Calculations on Sn_Bi in hexagonal Bi₂O₉Si₃ (P6₃/m) with r²SCAN with HSE06 band edges yield an unpaired-electron count n_unp at a net charge of +1 of 0.00, an unpaired-electron count n_unp at a net charge of 0 of 1 and an unpaired-electron count n_unp at a net charge of -1 of 0.00.
With r²SCAN with HSE06 band edges, we obtain for Si_Al in orthorhombic ordered Sr₂.₅Ca₀.₅AlO₄F (Fmm2) (under the most favorable growth conditions for the defect) an energy of defect formation with the Fermi level at the gap centre of -0.38 eV.
With r2SCAN, we obtain for an orthorhombic AuIrS₃Sn(0 1 0) slab (Cmcm) (Au-terminated, with Sn beneath) a direction-averaged surface stress (tensile positive) of -2.2 N/m.
Calculations on an orthorhombic Pd₂Se₃(0 1 0) slab (Cmcm) (terminated by 2 Se, with Se beneath) with r²SCAN+rVV10 yield a γ_surf of 0.17 J m⁻².
With r²SCAN with HSE06 band edges, we obtain for F on O's site in K7BaY2B15O30 (R32) (site 18f at 0.04 0.15 0.63) a full width at half maximum of the emission band at 300 K for hole capture at charge 0 of 1.14 eV.
With RPA+ on r²SCAN's orbitals, we obtain for Mg migration by the interstitial mechanism in HfSiO4 (zircon-type, charge +2) (remark: this method missed its lab check) a diffusion barrier along [0 0 1] of 0.34 eV.
Calculations on Li_Ca in monoclinic CaF₂Na₂O₇Si₂Zr (P2₁/c) with r²SCAN with HSE06 band edges (remark: further charges may be stable) yield a luminescence band width at 300 K for capture of an electron by the defect with charge 0 of 0.88 eV.
With r²SCAN with HSE06 band edges, we obtain for C_O in triclinic AgBi₃O₁₀P₂ (P1) (crystallographic site 1a located at 0.21, 0.51, 0.73) (remark: further charges may be stable) an unpaired-electron count n_unp at a net charge of 0 of 2, an unpaired-electron count n_unp at a net charge of -1 of 1 and an unpaired-electron count n_unp at a net charge of -2 of 0.00.
Calculations on hexagonal FeNiP (P-62m) with r2SCAN yield a nearest-neighbour bond length d(Ni–P) of 2.20 Å and a nearest-neighbour bond length d(Fe–P) of 2.36 Å.
With DD-RSH-CAM, we obtain for Cl_S in I-copper tungsten sulfide (I-42m) a transition level ε(+1/0) measured from the VBM of 1.50 eV and a transition level ε(+1/0) measured down from the CBM of 1.30 eV.
Calculations on Se on S's site in HfS3 (Cmcm) (site 8g at 0.2 0.91 0.25, in the growth that favours it most) with r²SCAN+rVV10 with HSE06 band edges yield an energy of defect formation with the Fermi level at the gap centre of 0.14 eV.
With r²SCAN with HSE06 band edges, we obtain for V_Ca in tetragonal garnet calcium metagermanate (16f site, fractional coordinates 0.12, 0.0, 0.25) (remark: further charges may be stable) an unpaired-electron count n_unp at a net charge of +2 of 0.00, an unpaired-electron count n_unp at a net charge of +1 of 1, an unpaired-electron count n_unp at a net charge of 0 of 0.00, an unpaired-electron count n_unp at a net charge of -1 of 1 and an unpaired-electron count n_unp at a net charge of -2 of 0.00.
With r²SCAN with HSE06 band edges, we obtain for Mg_Tm in monoclinic FMoO₄Tm (C2/m) (under the most favorable growth conditions for the defect) (remark: further charges may be stable) an energy of defect formation with the Fermi level at the gap centre of 1.36 eV.
Calculations on Mg2Al2S5 (P-3m1) with r²SCAN+rVV10 yield an energy per unit area required to peel a layer from the bulk of 15.3 meV/Å^2, an energy per atom required to isolate a layer from the bulk of 20 meV per atom, a depth of the monolayer valence band maximum below the vacuum level of 5.57 eV and an electron affinity (EA) of a single layer of 3.06 eV.
Calculations on an orthorhombic BiO₃Sb(0 1 0) slab (Pnnm) (Bi-terminated, with O beneath, from the bulk band edges) with r²SCAN+rVV10 yield a VBM depth below vacuum of 5.01 eV.
Calculations on interstitial H in RbTiO(PO4) (Pna21) (in the growth that favours it most) with r²SCAN with HSE06 band edges yield a ΔEf(q = +1) with the Fermi energy at the VBM of -2.23 eV, a ΔEf(q = 0) with the Fermi energy at the VBM of 1.75 eV and a ΔEf(q = -1) with the Fermi energy at the VBM of 6.55 eV.
With HSE06, we obtain for Zn_Cu in orthorhombic AgCu₂PS₄ (Pmn2₁) (remark: further charges may be stable) a transition level ε(+1/-1) measured from the VBM of 1.99 eV and a transition level ε(+1/-1) measured down from the CBM of 0.44 eV.
With r²SCAN+rVV10 with HSE06 band edges, we obtain for Si_Ga in monoclinic AgCuGa₂Se₂Te₂ (C2) (crystallographic site 2a located at 0, 0.51, 0) a transition level ε(+1/0) measured from the VBM of 1.18 eV and a transition level ε(+1/0) measured down from the CBM of 0.01 eV.
Calculations on a monoclinic C₅Ti₆(1 0 -1) slab (C2/m) (Ti-terminated, with Ti₄C₅ beneath) with r2SCAN yield a direction-averaged surface stress (tensile positive) of 2.9 N/m.
Calculations on a tetragonal HfNbO₄(3 1 0) slab (I4₁md) (terminated by 2 O, with 2 O, HfNb and 2 O beneath, from the bulk band edges) with r2SCAN yield an E_vac − E_CBM of 3.77 eV.
With r2SCAN, we obtain for the (10-12) surface of Sr3Mg2Cu2As4 (P-3m1) (ending in half a plane of Sr over Cu) a γ_surf of 0.72 J m⁻².
With r²SCAN+rVV10, we obtain for rhombohedral Bi₂In₂Pd₃ (R-3m) an energy per unit area required to peel a layer from the bulk of 36.8 meV/Å^2, an energy per atom required to isolate a layer from the bulk of 94 meV per atom, a monolayer density of states at the Fermi level of 0.45 per eV per atom, a single-layer work function Φ of 3.92 eV and a vertical distance between the top and bottom atoms of a layer of 5.96 Å.
With r2SCAN, we obtain for an orthorhombic GePtY(0 0 1) slab (Pnma) (PtGe-terminated, with Y beneath) a direction-averaged surface stress (tensile positive) of 1.9 N/m.
Calculations on F_S in cubic N₁₂P₆SZn₄ (I-43m) with HSE06 (remark: further charges may be stable) yield a transition level ε(+1/-1) measured from the VBM of 3.64 eV, a transition level ε(+1/-1) measured down from the CBM of 2.19 eV, a transition level ε(-1/-3) measured from the VBM of 5.23 eV and a transition level ε(-1/-3) measured down from the CBM of 0.60 eV.